First-principles data

RbB3S5 in P1 by DFT (r2SCAN) (remark: doubtful) => orientationally averaged effective hole mass (harmonic average) 2.735 m_0
Cs2InCl5 in I4mm by hybrid DFT (HSE06) (remark: doubtful) => orientationally averaged effective hole mass (harmonic average) 2.285 m_0
TeSeO4 in C2221 by DFT (r2SCAN) => orientationally averaged effective hole mass (harmonic average) 2.251 m_0, highest Γ-point phonon frequency of the simulation cell 815.2 1/cm
ordered Sc0.5In0.5N in Pmn21 by DFT-LDA => orientationally averaged effective hole mass (harmonic average) 1.119 m_0
BeCu2SnSe2S2 in C2 by r2SCAN-L => orientationally averaged effective hole mass (harmonic average) 0.333 m_0, mixing enthalpy with respect to I-4 BeCu2SnSe4 and I-4 BeCu2SnS4 6.936 meV/atom
Cs2NaScH6 in Fm-3m by MS-PBEl => orientationally averaged effective hole mass (harmonic average) 2.114 m_0
Ca2BrF3 in Pn-3m by hybrid DFT (HSE06) (remark: doubtful) => orientationally averaged effective hole mass (harmonic average) 1.090 m_0
Cs2Li4LaAcAs4 in C2/m by DFT (r2SCAN) => orientationally averaged effective hole mass (harmonic average) 0.408 m_0, G_Hill 21.93 GPa, Hill Young's modulus E_H 53.18 GPa, highest Γ-point phonon frequency of the simulation cell 376.1 1/cm, Poisson's ratio (Hill) 0.212, polycrystalline longitudinal elastic wave velocity v_l 3.572 km/s
RbNaCdTe2 in I-4m2 by r2SCAN+D4 => orientationally averaged effective hole mass (harmonic average) 0.467 m_0
Ga4Te3SSe2 in Cm by DFT (r2SCAN) => orientationally averaged effective hole mass (harmonic average) 0.291 m_0, highest Γ-point phonon frequency of the simulation cell 341.2 1/cm
In5Ga2P3As4 in R3m by DFT (r2SCAN) (remark: doubtful: the gap is so narrow that the bands may be inverted) => orientationally averaged effective hole mass (harmonic average) 0.112 m_0
Na2YBiTeSe3 in Pm by mTASK => orientationally averaged effective hole mass (harmonic average) 0.871 m_0
Ag2CdSnSSe3 in Cm by hybrid DFT (HSE06) => orientationally averaged effective hole mass (harmonic average) 0.269 m_0
InGa4AlN6 in P3m1 by DFT (PBEsol) => orientationally averaged effective hole mass (harmonic average) 0.595 m_0, G_Hill 93.87 GPa, Hill Young's modulus E_H 239.4 GPa, elastic constant C11 311.8 GPa, elastic constant C12 119.0 GPa
Ba2BO3Br in P321 by optB88-vdW (remark: doubtful) => orientationally averaged effective hole mass (harmonic average) 4.600 m_0
Fr2Au6SeS3 in Cm by DFT (PBEsol) => orientationally averaged effective hole mass (harmonic average) 0.459 m_0, G_Hill 5.23 GPa, Hill Young's modulus E_H 13.65 GPa, highest Γ-point phonon frequency of the simulation cell 338.6 1/cm, mixing enthalpy with respect to P-3m1 FrAu3Se2 and P-3m1 FrAu3S2 0.737 meV/atom, Poisson's ratio (Hill) 0.305
Sr2TeI2 in R-3m by DFT-LDA => orientationally averaged effective hole mass (harmonic average) 0.530 m_0
SrCaMo2O8 in I-4 by SG4 => orientationally averaged effective hole mass (harmonic average) 2.319 m_0, highest Γ-point phonon frequency of the simulation cell 881.9 1/cm
CaSiSeO6 in P312 by DFT (PBEsol) (remark: doubtful) => orientationally averaged effective hole mass (harmonic average) 4.294 m_0
LaTaN2Te in P4mm by DFT (r2SCAN) (remark: doubtful: the gap is so narrow that the bands may be inverted) => orientationally averaged effective hole mass (harmonic average) 0.373 m_0
KRhSe2 in R-3m by vdW-DF3-opt2 => orientationally averaged effective hole mass (harmonic average) 1.181 m_0
ZrTiHfS6 in Cm by rVV10 => orientationally averaged effective hole mass (harmonic average) 0.647 m_0
ordered In0.8Ga0.2P in I-4 by r2SCAN+D3(BJ)-ATM => orientationally averaged effective hole mass (harmonic average) 0.187 m_0
Cs3K3TeS2Se3 in R3 by DFT (PBEsol) (remark: doubtful) => orientationally averaged effective hole mass (harmonic average) 2.900 m_0
BeMgZn2Te4 in P-42m by r2SCAN+D3(BJ)-ATM => orientationally averaged effective hole mass (harmonic average) 0.434 m_0, highest Γ-point phonon frequency of the simulation cell 411.0 1/cm, mixing enthalpy with respect to P-43m BeZn3Te4 and P-43m BeMg3Te4 13.79 meV/atom
CdBe3SeTe3 in Amm2 by DFT (r2SCAN) => orientationally averaged effective hole mass (harmonic average) 0.321 m_0
Li4Sn2Se3STe2 in P1 by DFT (r2SCAN) => orientationally averaged effective hole mass (harmonic average) 0.699 m_0, G_Hill 12.20 GPa, Hill Young's modulus E_H 31.69 GPa, Poisson's ratio (Hill) 0.298, polycrystalline longitudinal elastic wave velocity v_l 3.261 km/s
ordered CdI0.5Cl1.5 in Cm by DFT (r2SCAN) => orientationally averaged effective hole mass (harmonic average) 0.708 m_0
K2AcSbTe4 in P2/m by DFT (r2SCAN) => orientationally averaged effective hole mass (harmonic average) 0.674 m_0
MgCdZnO3 in P21/m by MVS => orientationally averaged effective hole mass (harmonic average) 0.932 m_0
Y2H2Te3Se in Pm by r2SCAN+D3(BJ) => orientationally averaged effective hole mass (harmonic average) 0.373 m_0, highest Γ-point phonon frequency of the simulation cell 2104 1/cm, mixing enthalpy with respect to P21/m YHSe2 and P21/m YHTe2 13.16 meV/atom
RbInBr6 in P1 by DFT (PBEsol) (remark: doubtful) => orientationally averaged effective hole mass (harmonic average) 2.557 m_0